formula	space group	system	theory	result
V2Co2PtNi3	I4mm	-	PBEsol+DMFT	largest lasting moment of a d shell in the paramagnet 1.162 μB; largest instantaneous moment of a d shell 1.892 μB; mass enhancement of the quasiparticles 2.681
Ba3Nb4O12	Im-3m, cubic	-	PBEsol+DMFT	largest lasting moment of a d shell in the paramagnet 0.125 μB; largest instantaneous moment of a d shell 1.420 μB
beta-NaFeO2-type magnesium silicon nitride	-	cobalt substitutional on magnesium, 1 in 8	PBEsol+DMFT	largest lasting moment of a d shell in the paramagnet 2.813 μB; largest instantaneous moment of a d shell 2.850 μB
Fe6Co	R-3m, rhombohedral	(0001) facet, 11.3 Å film	PBEsol+DMFT	largest lasting moment of a d shell in the paramagnet 2.623 μB; largest instantaneous moment of a d shell 2.811 μB